crystal & symmetry & method & result & experimental value \\
\hline
tetragonal YSi2 & I4/mmm, No. 139 & PBEsol & mass density 3.856 g/cm³; mean distance to the closest neighbouring atom 2.432 Å; unit cell dimension a 3.987 Å; c lattice constant 7.861 Å; average distance from the Si site to the atoms in its nearest-neighbour shell 2.243 Å & YSi2 (phase not stated): density 4.39 g/cm³ \\
monoclinic Sr4BeCdP2As2 & Pm, No. 6 & r2SCAN & mass density 4.047 g/cm³; mean distance to the closest neighbouring atom 2.588 Å; unit cell dimension a 7.546 Å; b 4.218 Å; c lattice constant 9.186 Å; lattice parameter β (conventional cell) 106.4 degrees & - \\